Calculated properties

LiNbO₂ (space group P3m1, trigonal) by DFT (PBE) (remark: doubtful: it includes the strain energy of another functional's geometry) → energy per atom referenced to the P63/mmc atomic arrangement 268.5 meV atom⁻¹